{"compound": "low-density a-InGaZnO4 model with ρ = 4.75 g·cm⁻³", "system": "no defects", "method": "r²SCAN", "remark": "such values missed their lab check; a learned potential made the glass", "¹⁷O C_Q magnitude averaged over sites and over 8 quenched models [MHz]": 4.28, "average absolute oxygen-17 quadrupole coupling constant C_Q (smallest of 8 quenched samples) [MHz]": 3.96, "upper end of the range of mean ¹⁷O C_Q magnitudes across 8 quenched samples [MHz]": 4.45, "scatter (1σ) of the mean size of the quadrupole coupling C_Q of ¹⁷O (over 8 quenched samples) [MHz]": 0.15, "mean size of the quadrupole coupling C_Q of ⁶⁷Zn (mean over 8 quenched samples) [MHz]": 27.8, "mean size of the quadrupole coupling C_Q of ⁶⁷Zn (lowest of 8 quenched samples) [MHz]": 24.1}